Simulation summary

monoclinic Ta5NbC3 [Cm]; PET-OMAD-S (machine-learned potential); cell volume per atom 13.7 Å³/atom
tetragonal AlBP2 [P-4m2]; B3LYP; calculated bandgap energy 2.09 eV
tetragonal BeAg2TiSe4 [I-4], P = 2 GPa; HSE06; calculated smallest valence-to-conduction band gap at the same k-point 2.338 eV
PdNiSi [P4/nmm], on the lattice of PdNiGe; r2SCAN; mean nearest-neighbour distance 2.374 Å; ⟨d⟩ from the Si site to its 9 NNs 2.499 Å
rhombohedral Ga4PN3 [R3m]; PET-MAD-S 1.6 (machine-learned potential); formation energy per atom -0.44 eV/atom
monoclinic Ca2AgInS4 [Cm]; PET-OMAD-S (machine-learned potential); cell volume per atom 25.9 Å³/atom
NaGeCl3 [R3c], +0.75% biaxial strain in the (0001) plane; r2SCAN; static dielectric constant ε0 4.7
orthorhombic Ag2HgGeS2Se2 [Fmm2]; PET-OMat-S (machine-learned potential); formation energy per atom -0.21 eV/atom
tetragonal TaW2Ti2 [I4/mmm]; r2SCAN; cell volume per atom 16.7 Å³/atom
rhombohedral ZnTlAsSe [R3m]; PBEsol; formation energy per atom -0.18 eV/atom
orthorhombic BAl2P3 [Immm]; r2SCAN (remark: without LO-TO splitting); highest optical phonon frequency at Γ 358 cm-1
RbSnInCl6 [P312]; WC; cell volume per atom 33.9 Å³/atom
rhombohedral Y3N [R-3c]; PBEsol; cell volume per atom 22.6 Å³/atom
HfCu2Zn [Fm-3m]; WC; cell volume per atom 14.0 Å³/atom
trigonal MgHgSe2 [P3m1]; PBEsol; cell volume per atom 27.6 Å³/atom
Al8CoPtNi2 [C2/m]; r2SCAN; mass per unit volume 5.994 g/cm3; mean nearest-neighbour distance 2.486 Å; a 7.939 Å; length of lattice vector b 7.938 Å; lattice parameter c 5.526 Å; ∠(a, c) of the conventional cell 110.9 deg